Relaxed structures from a DFT study of these cases:
- an O vacancy with added 2 H near the interface of Al2O3 on GaN(0001)
- an O vacancy near the interface of Al2O3 on GaN(0001)

They can include metastable forms and reference structures, such as a clean host or a free molecule. Learned potentials proposed many of the starting structures, and made any amorphous part.

A periodic cell (Al52Ga75H6N75O78, charge +2), relaxed in r2SCAN:
286
Lattice="11.4785 0 0 -0.4415 11.47 0 -0.3313 -0.3754 23.6772" pbc="T T T"
N 7.857 5.507 0.031
N 0.789 10.103 0.044
N 8.734 2.465 0.104
N 2.521 4.03 0.087
N 10.95 4.795 0.141
N 6.95 8.562 0.141
N 6.531 0.181 0.225
N 0.331 1.7 0.192
N 4.735 6.279 0.16
N 3.888 9.374 0.181
N 1.672 7.075 0.256
N 10.034 7.842 0.302
N 9.149 10.896 0.291
Ga 5.156 1.498 0.667
Ga 2.151 2.213 0.703
Ga 7.351 3.748 0.672
Ga 2.54 10.645 0.746
Ga 8.291 0.741 0.85
Ga 10.466 3.014 0.774
Ga 4.312 4.483 0.756
Ga 1.218 5.259 0.818
Ga 9.565 6.012 0.813
Ga 6.547 6.758 0.766
Ga 3.47 7.584 0.822
Ga 0.333 8.37 0.841
Ga 5.657 9.836 0.818
Ga 10.959 11.351 0.806
Ga 8.669 9.092 0.891
N 5.181 1.45 2.659
N 2.107 2.213 2.674
N 10.498 2.979 2.724
N 7.393 3.736 2.674
N 4.304 4.498 2.717
N 6.525 6.791 2.729
N 2.536 10.631 2.708
N 10.949 11.382 2.745
N 8.283 0.698 2.777
N 1.223 5.272 2.756
N 9.607 6.021 2.761
N 3.432 7.569 2.759
N 0.348 8.337 2.775
N 8.714 9.095 2.811
N 5.642 9.859 2.756
Ga 3.428 0.945 3.334
Ga 5.638 3.221 3.327
Ga 6.503 0.189 3.358
Ga 0.349 1.705 3.357
Ga 8.723 2.49 3.365
Ga 2.546 3.985 3.362
Ga 10.937 4.755 3.39
Ga 7.834 5.505 3.362
Ga 4.76 6.28 3.359
Ga 1.668 7.052 3.398
Ga 10.051 7.809 3.392
Ga 6.948 8.571 3.402
Ga 3.865 9.365 3.367
Ga 0.791 10.12 3.401
Ga 9.173 10.887 3.395
N 6.517 0.176 5.313
N 3.419 0.936 5.298
N 0.343 1.693 5.319
N 8.743 2.47 5.324
N 5.642 3.223 5.293
N 2.539 3.986 5.329
N 7.846 5.516 5.322
N 4.759 6.289 5.32
N 10.056 7.807 5.348
N 3.865 9.357 5.324
N 0.78 10.106 5.347
N 9.181 10.873 5.346
N 10.944 4.749 5.35
N 1.663 7.043 5.352
N 6.96 8.581 5.35
Ga 8.29 0.68 5.944
Ga 5.183 1.442 5.928
Ga 7.407 3.731 5.939
Ga 4.317 4.497 5.921
Ga 3.433 7.568 5.944
Ga 11.384 -0.085 5.983
Ga 2.099 2.199 5.961
Ga 10.509 2.963 5.976
Ga 1.225 5.262 5.987
Ga 9.611 6.021 5.963
Ga 6.529 6.793 5.955
Ga 0.339 8.322 5.98
Ga 8.735 9.087 5.974
Ga 5.634 9.864 5.951
Ga 2.541 10.629 5.962
N -0.084 -0.099 7.947
N 8.301 0.664 7.899
N 5.173 1.434 7.879
N 2.091 2.195 7.931
N 7.42 3.722 7.896
N 4.319 4.5 7.883
N 9.616 6.011 7.924
N 6.54 6.801 7.919
N 3.433 7.572 7.905
N 0.34 8.308 7.941
N 8.745 9.076 7.938
N 5.634 9.866 7.91
N 2.528 10.624 7.918
N 10.526 2.952 7.952
N 1.225 5.263 7.984
Ga 6.524 0.193 8.514
Ga 8.745 2.438 8.53
Ga 5.646 3.208 8.474
Ga 2.573 3.963 8.521
Ga 7.853 5.503 8.536
Ga 4.762 6.293 8.482
Ga 6.965 8.604 8.535
Ga 3.861 9.367 8.526
Ga 3.419 0.928 8.555
Ga 0.349 1.659 8.62
Ga 10.911 4.744 8.575
Ga 1.685 7.073 8.557
Ga 10.059 7.784 8.579
Ga 0.781 10.082 8.591
Ga 9.184 10.867 8.563
N 5.647 3.206 10.414
N 4.773 6.303 10.437
N 6.517 0.236 10.456
N 3.394 0.934 10.518
N 8.762 2.436 10.475
N 2.599 3.967 10.515
N 7.84 5.492 10.504
N 10.058 7.748 10.538
N 6.946 8.636 10.519
N 3.843 9.388 10.48
N 9.194 10.856 10.514
N 0.349 1.62 10.64
N 10.915 4.745 10.604
N 1.722 7.056 10.573
N 0.783 10.018 10.556
Ga 1.247 5.25 10.909
Ga 7.405 3.682 11.042
Ga 4.399 4.507 10.992
Ga 6.542 6.816 11.007
Ga 5.167 1.462 11.097
Ga 10.487 2.914 11.137
Ga 3.513 7.613 11.094
Ga 8.75 9.088 11.1
Ga 5.604 9.958 11.057
Ga 8.288 0.655 11.172
Ga 2.114 2.199 11.21
Ga 0.324 8.247 11.236
Ga 2.507 10.624 11.169
Ga 9.549 6.017 11.27
Ga -0.542 11.249 11.263
H 8.318 0.585 12.707
O 4.86 1.673 12.947
O 7.31 3.275 12.858
O 4.86 4.637 12.858
O 1.425 5.11 12.912
O 6.528 6.954 12.911
O 4.048 7.611 12.928
O 8.906 8.864 12.934
O 5.213 10.271 12.86
H 2.358 4.844 12.999
O 2.436 10.932 13.03
O 1.854 2.57 13.075
O 10.414 3.038 13.08
O 9.064 6.073 13.115
O 0.179 7.845 13.122
O -0.377 10.657 13.064
Al 5.01 6.232 13.559
Al 5.612 3.137 13.748
Al 8.059 7.517 13.707
Al 0.473 3.613 13.842
Al 4.47 -0.072 13.88
Al 8.73 2.902 13.885
Al 5.055 8.85 13.872
Al 10.448 9.142 14.033
Al 1.052 6.598 14.072
Al 1.031 11.074 14.212
Al 2.764 2.416 14.624
O -0.189 5.25 14.737
O 8.683 1.344 14.765
O 6.738 8.618 14.786
Al 9.445 5.741 14.869
O 4.153 3.474 14.952
O 4.065 9.676 15.022
O 5.598 0.554 15.091
O 0.42 0.777 15.132
O 3.131 0.758 15.145
O 9.612 7.624 15.057
O 6.707 3.002 15.224
O 9.024 4.046 15.158
O 0.645 9.612 15.186
O 9.355 10.213 15.185
O 4.832 6.662 15.259
Al 10.136 0.458 15.359
O 1.296 3.168 15.42
O 7.485 5.996 15.521
Al 7.086 1.218 15.664
Al 7.838 9.645 15.884
Al 2.748 6.546 16.076
Al 6.384 7.302 16.139
Al 7.498 4.268 16.257
Al -0.108 4.943 16.546
Al 4.573 0.906 16.555
O 7.244 11.106 16.59
Al 0.586 1.911 16.661
Al 4.401 4.002 16.658
Al 3.987 9.279 16.707
O 9.828 5.836 16.845
O 2.553 8.221 16.79
Al 0.98 9.157 16.84
O 10.325 1.348 16.861
O 0.977 6.259 16.919
Al 9.557 7.604 16.992
O 7.893 8.244 16.98
O 6.207 1.513 17.274
O 3.835 2.416 17.264
O 5.977 4.572 17.332
O 3.3 5.27 17.263
O 5.269 8.149 17.322
O 10.788 8.83 17.395
O -0.105 3.481 17.502
O 3.974 10.848 17.526
O 8.548 3.848 17.727
H 1.208 6.408 17.873
Al 9.619 2.48 18.015
Al 7.174 0.4 18.131
O 1.538 1.373 18.071
O 1.532 9.879 18.432
Al 9.065 5.351 18.683
O 8.525 1.235 18.775
O 9.631 7.179 18.926
Al 3.314 2.364 18.956
Al 5.041 7.726 19.044
Al 10.286 9.356 19.056
Al 1.545 0.002 19.205
O 2.12 3.721 19.249
Al 5.9 4.666 19.175
Al 2.954 5.336 19.298
O 1.633 6.657 19.349
O 8.683 10.118 19.295
O 5.921 10.825 19.289
O -0.625 11.046 19.275
Al 0.313 3.501 19.41
O 10.726 4.986 19.397
O 4.646 6.043 19.353
O 3.713 8.858 19.402
Al 4.106 10.706 19.413
O 10.603 2.204 19.521
O 3.382 0.65 19.622
O 4.795 3.318 19.645
Al 1.912 8.481 19.622
Al 9.878 0.53 19.689
O 7.544 5.197 19.692
Al -0.28 6.689 19.834
O 6.481 8.109 19.907
Al 7.128 9.689 19.86
O 0.072 8.493 20.023
O 1.568 -0.27 21.128
O 3.03 5.176 21.249
O 6.725 2.119 21.324
O 0.549 3.682 21.299
O 3.953 10.64 21.331
O 9.319 0.63 21.409
O 2.003 8.653 21.44
O 3.391 2.335 21.541
O 5.791 4.805 21.513
Al 5.235 2.973 21.555
O 8.969 3.866 21.575
Al 7.597 5.14 21.646
O 10.741 6.326 21.551
O 7.261 9.752 21.624
Al 3.146 0.496 21.682
O 8.007 6.934 21.711
O 4.806 7.663 21.716
O 10.034 9.274 21.742
Al 0.46 9.618 21.79
Al 8.339 2.143 21.894
Al 2.238 3.694 21.888
Al 6.615 8.078 21.882
Al 10.601 4.526 21.952
Al 4.458 5.919 21.978
Al 3.632 9.014 22.007
Al 9.603 7.544 22.163
Al 8.767 10.486 22.155
H -0.024 1.299 22.848
H 6.237 -0.222 22.881
H 1.338 6.723 22.913
N 3.082 0.533 23.646
N 5.255 2.882 23.642

A periodic cell (Al52Ga75H6N75O78, charge +2), relaxed in r2SCAN:
286
Lattice="11.4785 0 0 -0.4415 11.47 0 -0.3313 -0.3754 23.6772" pbc="T T T"
N 7.863 5.49 0.036
N 0.799 10.08 0.031
N 8.75 2.446 0.12
N 2.537 4.003 0.07
N 10.959 4.778 0.108
N 6.961 8.545 0.149
N 6.543 0.167 0.229
N 0.343 1.681 0.19
N 4.749 6.259 0.163
N 3.902 9.356 0.186
N 1.687 7.059 0.257
N 10.045 7.826 0.314
N 9.154 10.877 0.3
Ga 5.165 1.479 0.67
Ga 2.163 2.193 0.696
Ga 7.365 3.731 0.677
Ga 2.547 10.624 0.743
Ga 10.486 3.006 0.769
Ga 4.316 4.466 0.754
Ga 1.226 5.238 0.793
Ga 9.584 5.991 0.803
Ga 6.557 6.742 0.773
Ga 3.482 7.565 0.825
Ga 0.347 8.353 0.841
Ga 5.669 9.824 0.822
Ga 10.971 11.333 0.796
Ga 8.303 0.726 0.859
Ga 8.681 9.074 0.899
N 5.191 1.45 2.66
N 2.121 2.211 2.669
N 10.512 2.979 2.723
N 7.402 3.735 2.677
N 4.314 4.497 2.716
N 1.235 5.27 2.741
N 6.536 6.792 2.734
N 2.547 10.631 2.708
N 10.963 11.382 2.741
N 8.294 0.698 2.785
N 9.62 6.016 2.755
N 3.444 7.568 2.762
N 0.362 8.337 2.777
N 8.727 9.094 2.819
N 5.653 9.861 2.761
Ga 3.438 0.946 3.338
Ga 5.646 3.223 3.33
Ga 6.512 0.192 3.361
Ga 0.363 1.706 3.355
Ga 8.737 2.493 3.365
Ga 2.555 3.985 3.356
Ga 10.952 4.756 3.384
Ga 7.849 5.506 3.359
Ga 4.769 6.28 3.36
Ga 1.68 7.049 3.395
Ga 10.066 7.805 3.388
Ga 6.959 8.575 3.405
Ga 3.874 9.365 3.369
Ga 0.803 10.121 3.4
Ga 9.188 10.891 3.393
N 6.524 0.197 5.316
N 3.431 0.955 5.305
N 0.361 1.713 5.322
N 8.753 2.487 5.328
N 5.647 3.241 5.297
N 2.549 4.004 5.324
N 10.957 4.766 5.346
N 7.861 5.533 5.318
N 4.767 6.306 5.323
N 10.073 7.818 5.346
N 3.873 9.373 5.329
N 0.795 10.122 5.35
N 9.197 10.897 5.346
N 1.675 7.057 5.354
N 6.974 8.602 5.353
Ga 8.297 0.696 5.944
Ga 5.193 1.463 5.941
Ga 7.414 3.752 5.936
Ga 4.321 4.516 5.926
Ga 6.54 6.809 5.944
Ga 5.642 9.887 5.949
Ga -0.076 -0.064 5.98
Ga 2.117 2.225 5.97
Ga 10.521 2.983 5.972
Ga 1.236 5.276 5.987
Ga 9.625 6.036 5.964
Ga 3.442 7.586 5.951
Ga 0.353 8.339 5.979
Ga 8.758 9.107 5.959
Ga 2.554 10.649 5.968
N -0.058 -0.062 7.946
N 8.303 0.692 7.904
N 5.182 1.472 7.897
N 2.116 2.246 7.947
N 10.534 2.989 7.95
N 7.419 3.76 7.89
N 4.318 4.541 7.887
N 9.629 6.037 7.934
N 6.554 6.834 7.902
N 3.437 7.604 7.922
N 0.355 8.344 7.947
N 8.782 9.116 7.918
N 5.643 9.905 7.908
N 2.544 10.661 7.93
N 1.231 5.291 7.98
Ga 6.524 0.228 8.539
Ga 8.745 2.477 8.506
Ga 5.643 3.256 8.486
Ga 7.856 5.54 8.532
Ga 4.782 6.326 8.48
Ga 6.997 8.644 8.488
Ga 3.877 9.403 8.529
Ga 9.207 10.91 8.549
Ga 3.429 0.966 8.579
Ga 0.37 1.706 8.604
Ga 2.581 4.02 8.564
Ga 10.933 4.775 8.591
Ga 1.679 7.09 8.559
Ga 10.074 7.814 8.571
Ga 0.802 10.117 8.599
N 8.746 2.487 10.444
N 5.637 3.28 10.415
N 4.797 6.363 10.434
N 7.022 8.696 10.428
N 6.5 0.273 10.5
N 7.828 5.542 10.507
N 10.077 7.777 10.545
N 3.87 9.421 10.501
N 9.239 10.93 10.508
N 3.392 0.976 10.551
N 0.375 1.696 10.608
N 2.607 4.055 10.571
N 10.927 4.78 10.633
N 1.699 7.093 10.58
N 0.814 10.068 10.581
Ga 7.395 3.73 11.029
Ga 6.552 6.899 11.017
Ga 3.497 7.625 10.997
Ga 5.671 9.944 11.037
Ga 8.295 0.709 11.141
Ga 5.157 1.546 11.149
Ga 10.472 2.939 11.102
Ga 4.416 4.587 11.076
Ga 1.251 5.307 11.067
Ga 8.8 9.159 11.062
Ga -0.047 -0.115 11.239
Ga 2.131 2.279 11.217
Ga 9.536 6.034 11.239
Ga 0.333 8.301 11.239
Ga 2.546 10.669 11.211
H 8.364 0.697 12.677
O 6.655 7.401 12.789
O 4.798 1.935 12.92
O 7.312 3.33 12.853
O 4.895 4.786 12.905
O 3.84 7.508 12.948
O 9.137 9.044 12.925
O 5.434 9.939 12.876
O 10.345 2.932 13.033
O 1.789 2.656 13.072
O 1.111 5.345 13.06
O 9.064 6.139 13.144
O 2.615 10.849 13.13
O -0.193 10.926 13.067
O 0.187 8.058 13.187
H 3.129 7.971 13.425
H 1.988 5.513 13.543
Al 8.232 7.697 13.581
Al 5.635 3.268 13.699
Al 8.692 2.783 13.827
Al 0.364 3.625 13.791
Al 5.49 8.357 13.849
Al 4.245 10.801 13.897
Al 10.656 9.477 13.962
Al 4.155 5.85 14.132
Al 1.626 -0.133 14.325
Al -0.007 6.67 14.282
Al 2.745 2.589 14.594
O 8.578 1.245 14.741
O 10.88 4.961 14.662
O 7.131 8.585 14.841
O 4.318 9.323 14.943
O 5.441 0.416 15.025
O 4.065 3.739 14.999
Al 9.172 5.539 14.985
O 5.306 6.85 14.996
O 0.365 0.956 15.131
O 9.886 7.396 15.094
O 6.499 2.899 15.245
O 8.784 3.846 15.189
O 0.764 9.824 15.228
O 9.526 10.263 15.234
O 2.927 0.944 15.252
Al 10.118 0.552 15.37
O 1.233 3.37 15.407
Al 6.95 1.107 15.589
O 7.581 5.857 15.839
O 0.857 6.396 15.908
Al 8.058 9.632 15.969
Al 2.596 6.462 16.133
Al 6.622 7.311 16.179
Al 7.355 4.087 16.357
Al 0.028 4.838 16.387
Al 4.426 0.856 16.511
O 7.229 11.028 16.549
Al 0.576 1.967 16.7
O 2.566 8.168 16.729
Al 4.085 9.118 16.657
Al 4.282 3.986 16.77
Al 1.052 9.202 16.846
O 10.269 1.463 16.851
O 9.972 5.682 16.968
Al 9.748 7.463 17.026
O 8.12 8.21 17.025
O 6.114 1.379 17.213
O 3.788 2.389 17.32
O 5.379 8.036 17.326
O 5.867 4.486 17.406
O 3.106 5.239 17.351
O -0.582 8.763 17.402
O 3.924 10.725 17.41
O 0.062 3.548 17.569
O 8.477 3.774 17.789
Al 7.115 0.301 18.079
O 1.46 1.31 18.079
Al 9.485 2.397 18.087
O 1.577 9.844 18.465
Al 9.101 5.281 18.693
O 8.458 1.11 18.783
O 9.714 7.147 18.946
Al 3.398 2.333 19.069
Al 5.067 7.642 19.052
Al 10.283 9.261 19.062
Al 1.524 -0.04 19.206
O 5.874 10.714 19.225
Al 5.895 4.634 19.255
Al 2.867 5.333 19.319
O 1.572 6.618 19.317
O 3.717 8.758 19.345
O 8.674 10.047 19.293
Al 4.054 10.606 19.344
O -0.641 10.971 19.264
Al 0.312 3.423 19.419
O 2.158 3.647 19.355
O 4.606 5.978 19.363
O 10.545 2.146 19.506
O 3.395 0.586 19.575
O 10.679 4.892 19.559
Al 1.907 8.414 19.622
Al 9.855 0.438 19.689
O 4.875 3.226 19.702
O 7.555 5.191 19.698
Al -0.234 6.631 19.853
O 6.497 8.046 19.921
Al 7.111 9.64 19.86
O 0.086 8.478 20.071
O 1.571 -0.305 21.117
O 0.543 3.571 21.319
O 3.01 5.162 21.271
O 3.944 10.575 21.291
O 9.322 0.587 21.413
O 6.74 2.041 21.365
O 2.027 8.602 21.439
O 3.404 2.272 21.513
O 5.801 4.776 21.5
Al 5.266 2.914 21.589
O 8.953 3.829 21.586
O 10.786 6.32 21.586
O 7.243 9.731 21.621
Al 3.157 0.435 21.674
Al 7.611 5.12 21.657
O 8.027 6.91 21.724
O 4.818 7.627 21.719
O 10.021 9.247 21.753
Al 0.463 9.568 21.763
Al 8.356 2.105 21.913
Al 2.242 3.641 21.859
Al 10.605 4.497 21.888
Al 6.626 8.045 21.893
Al 4.457 5.885 21.981
Al 3.643 8.973 22.015
Al 9.624 7.519 22.174
Al 8.756 10.45 22.166
H -0.01 1.29 22.845
H 6.256 -0.231 22.885
H 1.352 6.715 22.914
N 3.097 0.506 23.639
N 5.264 2.863 23.645

A periodic cell (Al52Ga75H6N75O78, charge +2), relaxed in r2SCAN:
286
Lattice="11.4785 0 0 -0.4415 11.47 0 -0.3313 -0.3754 23.6772" pbc="T T T"
N 7.86 5.494 0.04
N 8.743 2.45 0.125
N 2.534 4.003 0.057
N 10.952 4.779 0.119
N 0.784 10.086 0.051
N 6.534 0.168 0.233
N 0.334 1.683 0.191
N 4.74 6.262 0.174
N 6.95 8.547 0.157
N 3.894 9.358 0.213
N 1.679 7.059 0.263
N 10.036 7.828 0.319
N 9.142 10.881 0.305
Ga 5.158 1.48 0.671
Ga 2.156 2.195 0.692
Ga 7.361 3.736 0.683
Ga 10.478 3.007 0.778
Ga 4.307 4.466 0.758
Ga 1.223 5.236 0.798
Ga 9.577 5.993 0.814
Ga 6.552 6.742 0.783
Ga 3.472 7.563 0.843
Ga 5.665 9.826 0.839
Ga 2.536 10.631 0.756
Ga 10.956 11.339 0.81
Ga 8.293 0.731 0.867
Ga 0.337 8.351 0.853
Ga 8.673 9.076 0.906
N 5.182 1.449 2.658
N 2.113 2.209 2.664
N 10.504 2.978 2.727
N 7.393 3.734 2.678
N 4.306 4.495 2.715
N 1.229 5.266 2.742
N 6.528 6.788 2.74
N 2.539 10.631 2.714
N 10.953 11.381 2.747
N 8.285 0.698 2.788
N 9.612 6.014 2.761
N 3.436 7.564 2.772
N 0.354 8.333 2.783
N 8.719 9.092 2.822
N 5.646 9.859 2.771
Ga 3.43 0.946 3.343
Ga 5.638 3.222 3.335
Ga 6.504 0.193 3.368
Ga 0.356 1.706 3.361
Ga 8.729 2.493 3.372
Ga 2.549 3.981 3.362
Ga 10.945 4.753 3.392
Ga 7.841 5.502 3.368
Ga 4.762 6.275 3.37
Ga 1.672 7.044 3.404
Ga 10.057 7.803 3.396
Ga 6.953 8.57 3.413
Ga 3.865 9.362 3.377
Ga 0.794 10.118 3.407
Ga 9.179 10.889 3.399
N 6.516 0.194 5.317
N 3.422 0.95 5.305
N 0.352 1.708 5.322
N 8.744 2.486 5.329
N 5.639 3.238 5.298
N 2.543 3.997 5.325
N 10.948 4.76 5.347
N 7.851 5.525 5.323
N 4.759 6.298 5.327
N 10.065 7.811 5.348
N 3.863 9.364 5.331
N 9.19 10.891 5.345
N 1.667 7.05 5.357
N 6.967 8.593 5.356
N 0.786 10.116 5.351
Ga 8.294 0.694 5.943
Ga 5.185 1.461 5.942
Ga 7.404 3.746 5.949
Ga 4.313 4.51 5.939
Ga 5.635 9.879 5.945
Ga -0.083 -0.069 5.983
Ga 2.107 2.219 5.976
Ga 10.512 2.978 5.98
Ga 1.227 5.268 5.992
Ga 9.615 6.029 5.971
Ga 6.531 6.801 5.953
Ga 3.435 7.576 5.96
Ga 0.345 8.332 5.984
Ga 8.752 9.102 5.962
Ga 2.545 10.643 5.97
N -0.063 -0.072 7.943
N 8.306 0.687 7.894
N 5.175 1.467 7.894
N 2.104 2.235 7.945
N 7.405 3.751 7.904
N 4.311 4.531 7.899
N 9.615 6.027 7.933
N 6.543 6.823 7.907
N 3.432 7.589 7.929
N 0.348 8.332 7.945
N 8.777 9.108 7.915
N 5.636 9.894 7.895
N 2.536 10.651 7.928
N 10.524 2.977 7.951
N 1.221 5.277 7.972
Ga 6.528 0.218 8.508
Ga 8.736 2.469 8.52
Ga 5.631 3.246 8.506
Ga 7.846 5.532 8.547
Ga 4.778 6.313 8.5
Ga 6.991 8.634 8.481
Ga 3.871 9.393 8.522
Ga 3.421 0.959 8.571
Ga 0.357 1.693 8.612
Ga 2.567 4.009 8.572
Ga 10.922 4.767 8.599
Ga 1.667 7.07 8.562
Ga 10.066 7.802 8.572
Ga 0.792 10.105 8.598
Ga 9.204 10.902 8.552
N 6.519 0.26 10.447
N 7.018 8.692 10.412
N 3.397 0.969 10.539
N 8.733 2.478 10.457
N 5.617 3.261 10.45
N 7.809 5.535 10.519
N 4.795 6.348 10.466
N 10.069 7.766 10.541
N 3.867 9.411 10.489
N 9.239 10.921 10.505
N 0.36 1.674 10.616
N 2.594 4.031 10.561
N 10.909 4.77 10.606
N 1.689 7.069 10.566
N 0.805 10.052 10.577
Ga 6.555 6.91 11.045
Ga 3.476 7.617 10.976
Ga 5.673 9.947 11.008
Ga 8.293 0.693 11.145
Ga 5.181 1.495 11.104
Ga 10.464 2.938 11.107
Ga 7.383 3.723 11.053
Ga 4.386 4.573 11.097
Ga 1.241 5.282 11.11
Ga 8.795 9.15 11.057
Ga 2.118 2.256 11.209
Ga 9.528 6.024 11.248
Ga 0.33 8.278 11.227
Ga 2.535 10.658 11.191
Ga -0.055 -0.142 11.265
H 8.336 0.645 12.679
O 6.664 7.509 12.793
O 5.441 10.083 12.838
O 7.275 3.3 12.869
O 3.812 7.538 12.929
O 9.154 9.057 12.906
O 4.976 1.612 12.967
O 10.353 2.96 13.039
O 4.821 4.704 12.963
O 1.144 5.239 12.988
O 1.805 2.566 13.073
O 8.997 6.148 13.114
O -0.195 10.851 13.092
O 2.597 10.899 13.082
O 0.224 7.99 13.189
H 3.168 8.091 13.409
Al 8.256 7.742 13.627
Al 5.594 3.151 13.748
Al 0.414 3.683 13.72
Al 8.694 2.831 13.843
Al 5.518 8.529 13.825
Al 4.277 11.146 13.76
Al 10.64 9.378 13.988
Al 4.192 5.994 14.054
Al 0.42 6.475 14.087
Al 1.638 -0.19 14.306
Al 2.666 2.513 14.637
O 10.922 5.038 14.649
O 8.606 1.279 14.74
O 4.257 9.447 14.833
Al 9.216 5.642 14.908
O 5.341 6.984 14.94
O 7.115 8.714 14.851
O 4.098 3.472 15.027
O 5.508 0.41 15.136
O 9.686 7.519 15.076
O 0.411 0.913 15.158
O 2.97 0.867 15.245
O 8.816 3.945 15.161
O 0.815 9.759 15.233
Al 10.149 0.572 15.342
O 6.569 2.909 15.266
O 9.552 10.285 15.253
O 1.209 3.358 15.39
Al 7.004 1.145 15.654
O 7.596 5.924 15.857
O 0.967 6.404 15.873
Al 8.073 9.697 15.991
Al 2.706 6.307 16.066
Al 6.635 7.385 16.145
Al 7.396 4.153 16.328
Al 0.023 4.886 16.376
Al 4.441 0.872 16.543
Al 4.22 9.251 16.523
O 7.27 11.093 16.61
Al 0.561 1.983 16.698
O 10.257 1.515 16.82
Al 4.308 3.904 16.759
O 2.663 8.162 16.805
Al 0.97 9.262 16.878
O 10.016 5.764 16.974
Al 9.677 7.517 16.968
O 8.066 8.287 17.072
O 6.119 1.425 17.276
O 5.367 8.094 17.305
O 3.768 2.354 17.397
O 5.878 4.475 17.383
O 3.132 5.176 17.37
O 10.852 8.778 17.415
O 3.923 10.729 17.43
O 0.094 3.589 17.565
O 8.509 3.818 17.769
H 2.888 8.082 17.761
Al 7.115 0.345 18.133
O 1.414 1.263 18.053
Al 9.489 2.422 18.087
O 1.566 9.812 18.483
Al 9.102 5.323 18.679
O 8.465 1.154 18.819
O 9.682 7.193 18.975
Al 5.081 7.644 19.032
Al 10.224 9.227 19.098
Al 1.497 -0.044 19.209
Al 3.433 2.338 19.154
Al 5.912 4.641 19.218
O 5.849 10.726 19.24
Al 2.881 5.321 19.324
O 4.62 5.983 19.337
O 1.578 6.631 19.311
O 3.658 8.697 19.301
O 8.647 10.076 19.321
Al 4.03 10.59 19.34
O -0.658 10.941 19.281
Al 0.312 3.448 19.413
O 2.162 3.638 19.387
O 10.568 2.154 19.494
O 10.671 4.915 19.541
O 3.37 0.567 19.586
Al 9.862 0.451 19.699
O 4.904 3.247 19.723
O 7.555 5.205 19.692
Al 1.854 8.41 19.724
Al -0.258 6.633 19.854
O 6.479 8.064 19.927
Al 7.088 9.659 19.877
O 0.066 8.471 20.1
O 1.554 -0.314 21.124
O 0.531 3.597 21.317
O 3.018 5.172 21.265
O 3.919 10.537 21.271
O 9.33 0.599 21.424
O 6.74 2.035 21.372
O 3.398 2.27 21.473
O 5.804 4.792 21.523
O 2.004 8.6 21.499
Al 5.283 2.933 21.604
O 8.947 3.836 21.587
O 10.771 6.319 21.589
O 7.221 9.743 21.636
Al 3.145 0.424 21.667
Al 7.608 5.131 21.66
O 8.013 6.922 21.727
O 4.803 7.633 21.723
Al 2.234 3.648 21.844
O 10.002 9.253 21.76
Al 0.431 9.585 21.804
Al 8.355 2.111 21.92
Al 10.595 4.502 21.909
Al 6.613 8.054 21.908
Al 4.457 5.89 21.998
Al 3.631 8.965 22.057
Al 9.611 7.52 22.181
Al 8.74 10.462 22.172
H -0.027 1.288 22.848
H 6.255 -0.235 22.89
H 1.345 6.718 22.921
N 3.092 0.505 23.628
N 5.257 2.866 23.643
